Computed values

HSE06 gives Tl2Zn3Se4 (P-4m2) a calculated smallest direct gap of 1.65 eV. HSE06 gives tetragonal BiOCl (P4/nmm) a calculated smallest direct gap of 4.11 eV. When it is measured, the smallest direct gap is 3.5 eV (298 K, optical absorption). PBE gives H3C–Si–O–Si(NH)–Br dimers at −1% strain a combined strain and steric hindrance energy of 1.21 eV per dimer. r2SCAN+U gives the neutral point defect Vac_O in Ag6Cr2O9 (Fm-3m) a total magnetic moment change ΔM upon vacancy formation of 0.00 Bohr magnetons. a learned potential gives CsRu2P2 (I4/mmm) an energy above this crystal of the lowest-lying other polymorph found in a search (ML potential only, both structures optimized) of 67 meV/atom. r2SCAN+rVV10 predicts that HfBeBi(010) (Cmcm) has an E_vac − EF of 4.23 eV. PBE predicts that BaZnSi(0001) (P6_3/mmc) has a specific surface energy of 0.72 J/m2. G0W0 with the Wannier-Mott model (from r2SCAN) predicts that Tl3GaS3 (P-1) has a lowest zero-momentum exciton energy EX (G0W0/BSE) of 2.26 eV. PBE gives KPtSb (P6_3/mmc) a volume per atom of 31.4 Å³ per atom. optB86b-vdW predicts that NbReSe4 (Pmn2_1) has a formation energy per atom of -0.58 eV/atom. PBEsol gives SiC: 4H-SiC with 2 Al, 1 C and 1 N added, and 2 Si removed, in charge state −2, structure 4b0e7c an energy difference ΔE with respect to the starting configuration of -0.92 eV. PBE gives Y2Rh(110) (I4/mcm) a specific surface energy of 1.05 J/m2.